crystal	space group	theory	DOS within ~0.2 eV of EF [states/eV per atom]
ScYP2	R-3m	WC	0.127